Compound & Space group & Case & Theory & Surface energy per unit area [J m-2] \\
\hline
K$_{2}$C$_{2}$O$_{4}$ (potassium oxalate) & Pbam, orthorhombic & (111) facet & r²SCAN+rVV10 & 0.34 \\